Calculated properties

Compound & Symmetry & Case & Functional & Remark & Result \\
\hline
YGaAl$_2$N$_4$ & C2/m & - & PET-OMAD-S (machine-learned potential) & - & bulk modulus 197 GPa \\
ordered PdNiGe$_{0.5}$Si$_{1.5}$ & Pm & +0.75% uniaxial strain along [001] & MACE-MPA-0 (machine-learned potential) & - & volume 13.8 Å³/atom \\
Hf$_4$ZrC$_2$N$_3$ & Imm2 & - & vdW-DF-cx & doubtful: it includes the strain energy of another functional's geometry & energy of formation -1.66 eV/atom \\
YSc$_2$InN$_4$ & I4/mmm & - & PBE & - & volume 12.9 Å³/atom \\